Computed values

According to HSE, cadmium replacing mercury (site 1 of 2) in tetragonal In3Hg2Ag3Te8 in No. 81 (1-in-4 replacement) has a theoretical largest gap near E_F of 0.718 eV and a theoretical HOMO-LUMO gap of 0.718 eV.
Experimentally, undoped CuInTe2 (chalcopyrite, I-42d) has a band gap of 0.95 eV (298 K). According to r2SCAN+D3(BJ), Se substituting for Cu in CuInTe2 in I-42d (1 in 8) has a theoretical largest gap near E_F of 0.602 eV and a theoretical HOMO-LUMO gap of 0.000 eV.
According to GW (G0W0@PBEsol), sulfur replacing selenium in cubic Rb2SeCl6 in No. 225 (1-in-4 replacement) has a theoretical largest gap near E_F of 3.886 eV and a theoretical HOMO-LUMO gap of 3.886 eV.
At the HSE level, oxygen replacing arsenic (site 4 of 4) in monoclinic Al2Ga2PAs3 in No. 8 (1-in-12 replacement) (remark: doubtful: a hybrid seldom loses a moment, so this one has probably kept a false state from its start) shows a theoretical largest gap near E_F of 0.679 eV, a theoretical HOMO-LUMO gap of 0.000 eV, a net spin magnetization integrated over the cell of 0.000 Bohr magnetons and a largest local magnetic moment (spin contribution) of 0.000 Bohr magnetons.
According to HSE, hexagonal Y2CN2O2 in No. 194 has a theoretical largest gap near E_F of 5.191 eV and a theoretical HOMO-LUMO gap of 5.191 eV.
At the r2SCAN0 level, monoclinic Cs5F4Cl in No. 12 shows a theoretical largest gap near E_F of 7.763 eV and a theoretical HOMO-LUMO gap of 7.763 eV.
As measured, BiO2 (monoclinic, C2/c) has an optical gap of 2.0 eV (powder, UV-Vis diffuse reflectance). At the RS-DDH level, orthorhombic BiO2 in No. 52 shows a theoretical largest gap near E_F of 2.348 eV and a theoretical HOMO-LUMO gap of 2.348 eV.
At the HSE level, antimony replacing sulfur (site 2 of 2) in rhombohedral ScCsS2 in No. 160 (1-in-14 replacement) shows a theoretical largest gap near E_F of 1.110 eV, a theoretical HOMO-LUMO gap of 0.517 eV, a net spin magnetization integrated over the cell of 1 Bohr magnetons and a largest local magnetic moment (spin contribution) of 0.442 Bohr magnetons.